Calculated properties

Crystal & Space group & Method & Remark & Formation enthalpy [eV per atom] \\
\hline
Al$_{2}$ZnBa & R$\bar{3}$m & PET-MAD-S 1.6 (machine-learned potential) & - & -0.25 \\
Hg$_{2}$BeS$_{3}$ & Cmc2$_{1}$ & HSE06 & - & -0.50 \\
Pb$_{2}$SSe & I4$_{1}$/amd & optB88-vdW & doubtful: it includes the strain energy of another functional's geometry & -0.71 \\
Li2RaSnSe4 & I-42m & r2SCAN & - & -1.35 \\
Co$_{2}$MoNbSi$_{2}$ & Pmn2$_{1}$ & r2SCAN & - & -0.56 \\
CsC & Pnma & r²SCAN+SOC & doubtful: it includes the strain energy of another functional's geometry & 0.12 \\
YSc3In2N6 & C2 & PBEsol & - & -1.24 \\
Hf$_{2}$ScCaN$_{4}$ & Imma & PBEsol & - & -1.86 \\